Calculated properties

formula & space group & system & functional & result \\
\hline
BiSiSe$_{2}$ & R-3m & - & r2SCAN+rVV10, from the Fermi surface & average plasma frequency ω$_{p}$ 4.92 eV \\
SrY4Ge3Si2O17 & P21/m & - & hybrid DFT (HSE06) & calculated smallest direct band-gap energy E$_{g}$,dir 5.67 eV; D$_{calc}$ 4.41 g/cm3; E$_{compound}$ − E$_{competing}$ phases 8 meV/atom \\
Mg$_{2}$Ge$_{3}$O$_{8}$ & P6$_{3}$mc & temperature: 300 & DFT (r2SCAN) & c-axis κ$_{lat}$ at 300 K from first-principles Boltzmann transport (r²SCAN) 9.31 W m⁻¹ K⁻¹ \\
CoSbSe & Pca2$_{1}$ & - & hybrid DFT (HSE06) & calculated bandgap 1.16 eV \\
Ni$_{2}$AlB$_{2}$ & Cmmm & - & r2SCAN, with independent particles & imaginary part of the film's refractive index at 365 nm 1.92; film n at 365 nm 2.61 \\
Ta$_{2}$Mo$_{2}$O$_{11}$ & C2/m & - & DFT (r2SCAN) & formation energy per atom -2.52 eV atom⁻¹ \\
Li$_{2}$Ti$_{3}$Pd$_{2}$CuIn$_{3}$ & I-4m2 & - & HSEsol & calculated smallest direct band-gap energy E$_{g}$,dir 0.47 eV; calculated band gap with SOC 0.34 eV; D$_{calc}$ 7.36 g/cm3; E$_{compound}$ − E$_{competing}$ phases 64 meV/atom \\
KNiO$_{2}$ & P-3m1 & - & r2SCAN+U & average volume per atom 16.1 A^3/atom \\